{"compound": "P_In near the Al₂O₃/In-terminated InP(001) interface", "system": "8.6 Å into the InP from interface 2, the lower cation-terminated (001) face of InP against Al2O3, at a site bonded to 4 P", "method": "HISS", "remark": "one site in one model; the same calculation in HSE06 missed its lab check", "effective Hubbard correlation energy U of the defect at charge 0 [eV]": 0.72}
{"compound": "O interstitial in amorphous In-Ga-Zn-O (In:Ga:Zn = 4:1:1)", "system": "at a site where it rests at charge 0 as a peroxide ion, with O bonded to Ga at 2.00 Å, In at 2.26 Å, Zn at 2.30 Å, and O bonded to Zn at 1.99 Å, Ga at 2.03 Å, In at 2.28 Å", "method": "HISS", "remark": "a learned potential made the glass; not checked against measurements, and a related check on crystals missed; a single hole may be bound too weakly; one site in one model; includes a lasting rearrangement of the glass", "effective electron–electron correlation energy U [eV]": 0.20}
{"compound": "interstitial H near the interface of Al2O3 on In0.5Ga0.5As(110)", "system": "0.2 Å into the amorphous Al2O3 from interface 2, the lower (110) face of In0.5Ga0.5As against Al2O3, bonded to 1 As at charge +1, bonded to 1 Al + 1 Ga at charge -1", "method": "r2SCAN", "remark": "one site in one model; includes a wider rearrangement of the stack; the H stays a proton, with its electrons on the stack's own atoms; the same calculation in HSE06 missed its lab check", "effective Hubbard correlation energy U of the defect at charge 0 [eV]": -1.19}
{"compound": "O interstitial near the Al₂O₃/GaN(0001) interface", "system": "3.8 Å into the amorphous Al2O3 from interface 1, the Ga face, (0001), of GaN against Al2O3, bonded to 2 Al + 1 Ga at charge 0, bonded to 2 Al + 1 Ga at charge -2", "method": "HSE06", "remark": "one site in one model; includes a wider rearrangement of the stack; the defect moves or rebonds away from this site; this method missed its lab check", "effective Hubbard correlation energy U of the defect at charge -1 [eV]": -0.75}
{"compound": "an O vacancy near the interface of amorphous ZrO2 on amorphous Al2O3", "system": "5.2 Å into the amorphous Al2O3 from interface 1, at a site bonded to 3 Al", "method": "HISS", "remark": "one site in one model; a nearby site is lower; a lower state of another sort isn't counted; a lower structure may be missing; the same calculation in HSE06 missed its lab check", "effective Hubbard correlation energy U of the defect at charge +1 [eV]": -0.45}
{"compound": "interstitial carbon near the 4H-SiC(0001)/Al₂O₃ interface", "system": "a-Al₂O₃/4H-SiC(0001̄) C-face, interface 2, 1.7 Å into the a-Al₂O₃, q = 0: 1 Al + 2 O neighbours, q = -4: 2 Al + 1 O neighbours", "method": "r2SCAN", "remark": "one site in one model; includes a wider rearrangement of the stack; its rebonding leaves an atom further out short of a bond; involves a charge that breaks a bond of the interface's own; the defect moves or rebonds away from this site; not converged with the cell's size; the same calculation in HSE06 missed its lab check", "effective Hubbard correlation energy U of the defect at charge -1 [eV]": 0.29, "effective Hubbard correlation energy U of the defect at charge -2 [eV]": 1.53}
{"compound": "SiO₂/4H-SiC(11̄00) interface with one nearby C atom replaced by Si", "system": "4H-SiC region, 0.7 Å from interface no. 1, 4 Si in the site's first coordination shell", "method": "r2SCAN", "remark": "one site in one model; includes a wider rearrangement of the stack; a charge may be bound only by the small cell; the same calculation in HSE06 missed its lab check", "effective Hubbard correlation energy U of the defect at charge +1 [eV]": 0.16}
{"compound": "V_O near the orthorhombic HfO₂(100)/amorphous Al₂O₃ interface", "system": "site 0.1 Å inside orthorhombic HfO₂, counted from interface 2, coordinated to 1 Al and 2 Hf", "method": "HISS", "remark": "one site in one model; includes a wider rearrangement of the stack; the same calculation in HSE06 missed its lab check", "effective Hubbard correlation energy U of the defect at charge -1 [eV]": -0.20}
{"compound": "interstitial H near the interface of Al2SiO5 on GaN(0001)", "system": "2.8 Å into the amorphous Al2SiO5 from interface 2, the N face, (000-1), of GaN against Al2SiO5, bonded to 1 O at charge +1, bonded to 1 Al at charge -1", "method": "HSE06", "remark": "one site in one model; its depth differs with its charge; this method missed its lab check", "effective Hubbard correlation energy U of the defect at charge 0 [eV]": -4.12}
{"compound": "O atom in an interstitial position near the boundary between monoclinic HfO₂(001) and amorphous SiO₂", "system": "m-HfO₂ side, d = 0.1 Å from interface 1, q = +2: bonded to 1 O, q = -2: bonded to 2 Si", "method": "TASK", "remark": "one site in one model; includes a wider rearrangement of the stack; the defect moves or rebonds away from this site; not converged with the cell's size; its depth differs with its charge; the same calculation in HSE06 missed its lab check", "effective Hubbard correlation energy U of the defect at charge +1 [eV]": -1.72, "effective Hubbard correlation energy U of the defect at charge 0 [eV]": -0.72, "effective Hubbard correlation energy U of the defect at charge -1 [eV]": 1.53}
{"compound": "interstitial hydrogen near the interface of a HfO₂/SiO₂ stack on Si₀.₇₅Ge₀.₂₅(001) strained to the Si lattice", "system": "0.1 Å into the Si0.75Ge0.25 from interface 1, the upper (001) face of Si0.75Ge0.25 against SiO2, bonded to 1 Ge + 1 Si at charge +1, bonded to 1 Si at charge -1", "method": "HISS", "remark": "one site in one model; the same calculation in HSE06 missed its lab check", "effective Hubbard correlation energy U of the defect at charge 0 [eV]": 0.41}
{"compound": "Ge vacancy near the Al₂O₃/Ge(001) interface", "system": "in Ge, 4.7 Å from interface 1 (upper Ge(001) face in contact with Al₂O₃), site coordinated by 4 Ge", "method": "r2SCAN", "remark": "one site in one model; includes a wider rearrangement of the stack; not converged with the cell's size; the same calculation in HSE06 missed its lab check", "effective Hubbard correlation energy U of the defect at charge -3 [eV]": 0.28}
{"compound": "a W vacancy near the interface of amorphous HfO2 on monolayer WSe2", "system": "3.2 Å into the monolayer WSe2 from interface 2, at a site bonded to 6 Se", "method": "r²SCAN+rVV10", "remark": "one site in one model; the same calculation in HSE06 missed its lab check", "effective Hubbard correlation energy U of the defect at charge +1 [eV]": 0.36}
{"compound": "near-interface Ga vacancy in a pseudomorphic Al₀.₂₅Ga₀.₇₅N/GaN(0001) heterostructure", "system": "in GaN, 6.2 Å from interface 1 (GaN (0001), Ga face, against Al₀.₂₅Ga₀.₇₅N), 4 N neighbours", "method": "HSE06", "remark": "one site in one model; a broken-symmetry spin state; this method missed its lab check", "effective Hubbard correlation energy U of the defect at charge 0 [eV]": 0.67}
{"compound": "Sn on Si's site near the interface of SiO2 on Si3N4", "system": "1.2 Å into the amorphous SiO2 from interface 2, at a site bonded to 1 N + 3 O", "method": "r2SCAN", "remark": "one site in one model; the same calculation in HSE06 missed its lab check", "effective Hubbard correlation energy U of the defect at charge -1 [eV]": 0.39}
{"compound": "interstitial O near the interface of SiO₂ on the polar faces of Al₀.₂₅Ga₀.₇₅N", "system": "0.3 Å into the amorphous SiO2 from interface 2, the N face, (000-1), of Al0.25Ga0.75N against SiO2, bonded to 1 Ga + 1 O + 1 Si at charge +2, bonded to 1 Ga + 1 Si at charge -2", "method": "HISS", "remark": "one site in one model; the defect moves or rebonds away from this site; the same calculation in HSE06 missed its lab check", "effective Hubbard correlation energy U of the defect at charge +1 [eV]": 0.22}